{"formula": "monoclinic Lu2ZnO4", "sg": "C2/m, No. 12", "xc": "HSE06", "computed direct band gap [eV]": 4.40, "computed band gap with SOC [eV]": 4.35}
{"formula": "triclinic C12H18Cl4N2OZn", "sg": "P-1, No. 2", "xc": "r2SCAN+rVV10", "mean atomic volume [Å3/atom]": 10.8}
{"formula": "orthorhombic Ca2IrO4", "sg": "Pbca, No. 61", "xc": "r2SCAN", "stiffness coefficient c44 [GPa]": 59.8, "stiffness coefficient c55 [GPa]": 65.9, "stiffness coefficient c66 [GPa]": 91.5}
{"formula": "SmEr3S6", "sg": "P21/m", "xc": "r2SCAN shifted to the HSE06 gap", "n_∞": 2.50, "high-frequency dielectric constant": 6.24, "refractive index at 589 nm": 2.67, "static electronic birefringence": 0.025, "birefringence Δn at 589 nm": 0.038, "direct-transition absorption onset at α = 1 × 10⁴ cm⁻¹ [eV]": 2.49}